According to HSE06 hybrid DFT, the (001) surface of CaPb4S5 (Immm) (10.4 Å film) (remark: doubtful: it includes the strain energy of another functional's geometry) has a specific surface energy of 0.55 J m⁻².
According to r2SCAN+D3(BJ), orthorhombic BaMo2F8 (010) (No. 71) (8.3 Å thin film) (remark: not the ground state) has a specific surface energy of 0.23 J m⁻².
According to r2SCAN+D3(BJ), triclinic RuP3 (001) (No. 2) (10.9 Å thin film) has a specific surface energy of 2.23 J m⁻².
According to DFT (PBEsol), orthorhombic RbKPt2O4 (010) (No. 38) (7.1 Å thin film) has a specific surface energy of 0.18 J m⁻².
At the DFT (PBEsol) level, orthorhombic MgZnO2 (010) (No. 26) (11.2 Å thin film) shows a specific surface energy of 1.32 J m⁻².
According to r2SCAN meta-GGA, orthorhombic Ca2Au3Al4Si2 (110) (No. 65) (8.1 Å thin film) has a specific surface energy of 1.12 J m⁻².
At the HSEsol+SOC level, tetragonal Sr2SnSb2 (100) (No. 127) (4.1 Å thin film) (remark: doubtful: it includes the strain energy of another functional's geometry) shows a specific surface energy of 0.62 J m⁻².
At the DFT (PBEsol) level, tetragonal Rh2CuAl3 (101) (No. 123) (11.2 Å thin film) shows a specific surface energy of 2.45 J m⁻².
At the MACE-MPA-0 (machine-learned potential) level, tetragonal Hf2AgCu (110) (No. 99) (11.7 Å thin film) shows a specific surface energy of 1.56 J m⁻².
According to r2SCAN+SOC, tetragonal LaYAgCu (110) (No. 99) (10.0 Å thin film) (remark: doubtful: it includes the strain energy of another functional's geometry) has a specific surface energy of 0.93 J m⁻².
According to optB88-vdW, hexagonal BaIrO3 (11-20) (No. 186) (11.4 Å thin film) (remark: doubtful: it includes the strain energy of another functional's geometry) has a specific surface energy of 1.02 J m⁻².
At the HSEsol level, monoclinic Au3O4 (010) (No. 14) (13.6 Å thin film) (remark: doubtful: it includes the strain energy of another functional's geometry) shows a specific surface energy of 0.88 J m⁻².
According to r2SCAN meta-GGA, tetragonal Nb2WSi2 (101) (No. 127) (9.3 Å thin film) has a specific surface energy of 2.53 J m⁻².
According to HISS, hexagonal IrAl2 (10-10) (No. 189) (6.1 Å thin film) (remark: doubtful: it includes the strain energy of another functional's geometry) has a specific surface energy of 2.11 J m⁻².
At the DFT-LDA level, orthorhombic Ti2AlO5 (001) (No. 63) (19.3 Å thin film) (remark: doubtful: it includes the strain energy of another functional's geometry) shows a specific surface energy of 1.83 J m⁻².
At the PET-MAD-S 1.6 (machine-learned potential) level, the (001) surface of CaInF6 (Fm-3m) (12.9 Å film) shows a specific surface energy of 0.36 J m⁻².
At the HSE12s level, tetragonal Ti4CrGe3 (101) (No. 140) (8.8 Å thin film) (remark: doubtful: it includes the strain energy of another functional's geometry) shows a specific surface energy of 2.07 J m⁻².
According to CHGNet 0.3.0 (machine-learned potential), the (110) surface of CoPt8 (I4/mmm) (11.7 Å film) has a specific surface energy of 1.20 J m⁻².
According to DFT (PBEsol), monoclinic Rb2P2MnS6 (010) (No. 14) (6.1 Å thin film) has a specific surface energy of 0.13 J m⁻².
According to r2SCAN meta-GGA, hexagonal Ti2Co3Ge (10-10) (No. 194) (4.2 Å thin film) has a specific surface energy of 2.74 J m⁻².
At the r2SCAN+rVV10 level, monoclinic Y6SbTe3S2 (010) (No. 12) (6.2 Å thin film) shows a specific surface energy of 1.10 J m⁻².
At the r2SCAN meta-GGA level, tetragonal CoPtCu2 (100) (No. 119) (7.4 Å thin film) (remark: doubtful: the reference from which the result counts may be unsound) shows a specific surface energy of 1.61 J m⁻².
At the r2SCAN meta-GGA level, the (001) surface of NbWMo2C2 (P21) (6.1 Å film) shows a specific surface energy of 3.28 J m⁻².
According to r2SCAN meta-GGA, rhombohedral InAl3As3Sb (11-20) (No. 160) (10.4 Å thin film) has a specific surface energy of 0.64 J m⁻².
At the HSE06 hybrid DFT level, the (010) surface of ScBi2S4Cl (C2/m) (7.8 Å film) shows a specific surface energy of 0.39 J m⁻².
At the HSE06 hybrid DFT level, orthorhombic LaYCo2 (010) (No. 38) (4.0 Å thin film) (remark: doubtful: it includes the strain energy of another functional's geometry) shows a specific surface energy of 0.31 J m⁻².
According to HSE06 hybrid DFT, monoclinic IrPTe (001) (No. 14) (6.0 Å thin film) (remark: doubtful: it includes the strain energy of another functional's geometry) has a specific surface energy of 1.09 J m⁻².
According to DFT (PBEsol), rhombohedral Ta3WC3 (11-20) (No. 160) (7.7 Å thin film) has a specific surface energy of 3.56 J m⁻².
At the PET-OMat-S (machine-learned potential) level, trigonal MgZrSb2 (10-10) (No. 164) (7.1 Å thin film) shows a specific surface energy of 0.67 J m⁻².
According to HSE03, tetragonal InAl2As2Sb (100) (No. 119) (8.5 Å thin film) (remark: doubtful: it includes the strain energy of another functional's geometry) has a specific surface energy of 0.61 J m⁻².
According to MACE-MPA-0 (machine-learned potential), tetragonal TiMn2Ga5 (100) (No. 139) (3.8 Å thin film) has a specific surface energy of 1.27 J m⁻².
At the PET-OMat-S (machine-learned potential) level, tetragonal CaLaCo4As4 (101) (No. 123) (7.4 Å thin film) shows a specific surface energy of 0.87 J m⁻².